Crystal & Case & Method & Remark & Core-level Ga 2p3/2 binding energy (from the vacuum level of the adsorbate-free surface, calibrated to one measured line) [eV] \\
\hline
bare GaN(10-10) & surface Ga atom (bonded to 3 N, and to O of the adsorbate; level with the adsorbate-free surface's top heavy atom) beside intact adsorbed HCOOH, coverage 1.01 per nm² & HSE06 ΔSCF on r²SCAN+rVV10 geometries & its lab check passed, but had no case like this; its calibration, in a metal, may not carry over; at best metastable, as a reacted form is lower & 1121.93 \\